First-principles data

rev-vdW-DF2 run on conversion of adsorbed CH3CH2I to adsorbed C2H5 plus adsorbed iodine on Ru(0001) covered beforehand by 1.3 DMPD per nm², 1.59 nm² cell, dmpd: 2,4-dimethylpentadienyl (remark: this method missed its lab check on clean surfaces' barriers; any barrier to entering the layer is left out; further bonds break past the saddle) finished: ETS − E(gas-phase reactant) = -1.10 eV
r2SCAN run on polar orthorhombic (Pca21) Hf0.5Zr0.5O2 with La on 6.25% of the cation sites and Cl on 3.12% of the anion sites, stress-free, one quasi-random Hf15Zr15La2O62Cl2 cell, uniform polarization reversal through the tetragonal structure (remark: the same calculation in r2SCAN+rVV10 missed its lab check; the tetragonal structure is distorted; real films switch at far lower fields) finished: intrinsic coercive field from max. dE/dP along the path, forward switching = 14.5 MV/cm, intrinsic switching field from the maximum slope of the energy path, backward = 13.2 MV/cm
PBEsol run on α-cristobalite SiO2(101) with 4.9 single silanols per nm², band of the O-H stretch of hydrogen-bonded OH bonded to Si (the higher in wavenumber of 2 such; one mode per cell) at the reacting site after the step Hf-O-H* + ZnEt2 → Hf-O-ZnEt* + C2H6 (earlier: HfCl4 binds at O-H and loses Cl as HCl, then H2O replaces the grafted group's Cl with OH, releasing HCl (three times)), 1.6 nm² cell (remark: such values missed their lab check in r2SCAN+rVV10; another conformer than in r2SCAN+rVV10; the product may have lower forms) finished: ω_harm = 3106 cm-1
binary-encounter-Bethe (BEB) theory on G0W0 levels//ωB97X-D3(BJ) run on gaseous Se(OEt)2, name: diethoxoselenium (remark: this method missed its lab check) finished: total electron-impact ionization cross section at the peak = 19.4 Å²
HSE06-D3(BJ) on r2SCAN+rVV10 geometries run on bilayer of WSiGeN4 (N-Si-N-W-N-Ge-N from the bottom) on WSi2N4 in AbBcBbA CbBaBbC stacking, sites lettered from the bottom, anions in capitals, strained to a common lattice (remark: not checked against measurements; sensitive to the layer spacing, which this method didn't relax) finished: stacking energy relative to AbBcBbA BaAcAaB = 67.85 meV per unit cell
PBEsol (partly with r2SCAN force constants) + T-matrix and Boltzmann transport run on AlSb (aluminum antimonide), sodium-on-aluminum substitution, charge -2, no free-carrier scattering, 1e20 defects/cm³ (remark: the same calculation in r2SCAN missed its lab check on dopants that give free carriers; the defect's scattering is probably a little low; rough, as an atom is too loosely held to be harmonic) finished: average phonon-defect scattering rate at 0.5 THz due to force-constant changes only = 1.2 ns⁻¹, average phonon-defect scattering rate at 1 THz due to force-constant changes only = 44 ns⁻¹, average phonon-defect scattering rate at 1.5 THz due to force-constant changes only = 110 ns⁻¹, average phonon-defect scattering rate at 2 THz due to force-constant changes only = 77 ns⁻¹, average phonon-defect scattering rate at 3 THz due to force-constant changes only = 83 ns⁻¹
rev-vdW-DF2 run on reaction Sc(MeCp)3* → Sc(MeCp)2* + (MeCp)* on Al/Sc-terminated Al3Sc(111) precovered with 2.5 CH3CH(CH2)CH3 per nm², 2.03 nm² cell (remark: this method missed its lab check on clean surfaces' barriers; the barrier may be too high, as the path starts above the reactants' lowest state; only an estimate, as no saddle converged; the clean surface's value is doubtful) finished: coverage-induced shift of the transition-state energy from its clean-surface value, both relative to the gas phase = 0.60 eV
BEEF-vdW on rev-vdW-DF2 geometries run on clean AlN(10-10) surface, ordered monolayer of the carboxylic acid C8H8O2 (R-COOH → RCOO* + H*, R = benzyl, H* on a surface anion), 2.59 molecules per nm², 2 per cell (remark: not checked against measurements) finished: energy of reaction per attached molecule starting from the unfunctionalised substrate and the gas (negative if downhill) = -4.59 eV